DFT results

ruthenium(IV) oxide (RuO2) [Pbcn, no. 60]
functional: r²SCAN
permittivity at 633 nm (ε1): -3.8
permittivity at 633 nm (ε2): 7.5

Sc2MgCBi [P4/mmm, no. 123]
functional: r²SCAN
formation energy: -0.61 eV per atom